Compound & System & Functional & Remark & Quadrupole coupling C_Q of ¹⁷O [MHz] \\
\hline
amorphous InGaZnO$_{4}$ with a low mass density of 5.53 g cm⁻³ & O atom (bonded to 2 In and 1 Ga; 2.93 Å from the defect) at interstitial H (charge +1; as a hydroxyl; nearest metals In at 2.6 Å, In at 2.6 Å, Ga at 2.8 Å, Zn at 3.1 Å and In at 3.1 Å) & HSE06 on r²SCAN geometries & such values missed their lab check; a learned potential made the glass; includes a lasting rearrangement of the glass & 5.12 \\